Calculated properties

Crystal  Case  Method  Remark  Surface-normal component of the infrared intensity per cell [km/mol]
Q³ α-cristobalite SiO2(101) surface (4.9 SiOH nm⁻²)  band of the antisymmetric C-H stretch of CH3 bonded to Si (6 modes per cell) at the reacting site before the step O-SiMe3* + MgCp2 → O-Mg(C5H5)* + Si(C5H5)Me3 (earlier: SiMe3(NMe2) binds at O-H and loses NMe2 as HNMe2), cell covering 1.6 square nanometres  rev-vdW-DF2  not checked against measurements  14